| formula | case | functional | remark | computed mean energy of the majority-spin Ge p level in the gap (above the valence band edge) [eV] | computed bottom of the majority-spin Ge p level in the gap (above the valence band edge) [eV] | computed top of the majority-spin Ge p level in the gap (above the valence band edge) [eV] | filling of the majority-spin Ge p level in the gap [%] | share on Ge of the majority-spin Ge p level in the gap [%] |
|---|---|---|---|---|---|---|---|---|
| c-BN:Ge (F-43m) with Ge_N on 1.56% of N sites, 1.3×10²¹ cm⁻³ | periodic array of neutral dopants, at the undoped r2SCAN lattice, site symmetry 3m, no spin-orbit coupling | r2SCAN meta-GGA | not checked against measurements; another form is close in energy, and other methods may prefer it | 1.63 | 1.31 | 1.94 | 100 | 33 |